B4 ZnO, potassium-for-zinc substitution, charge 0, spin 1/2, about Cs symmetry, nucleus: Zn with 4 O at 1.96 to 1.99 Å, 3.34 Å from the atom with the most spin, mean of 2 alike by PBEsol on HSE06 geometries (remark: another electronic state than HSE06's; the sign means little, as η is near 1) -> eQV_zz/h (⁶⁷Zn) 3.19 MHz